DFT results

Calculations on Ga_Al near the Al<sub>2</sub>O<sub>3</sub>/Al<sub>0.25</sub>Ga<sub>0.75</sub>N(0001) interface (1.7 Å into amorphous Al<sub>2</sub>O<sub>3</sub> from interface 1 (Ga face, (0001), of Al<sub>0.25</sub>Ga<sub>0.75</sub>N), site bonded to 5 O) with DFT-r2SCAN (remark: one site in one model; shallow levels aren't counted) yield a charge state stable throughout the band gap of Al<sub>0.25</sub>Ga<sub>0.75</sub>N of 0.00 e.